DFT results

In5N2P2Sb (space group I-4m2), (100) surface, 5.9 Å film
functional: PBEsol
DOS near E_F (about ±0.2 eV): 0.139 states/eV per atom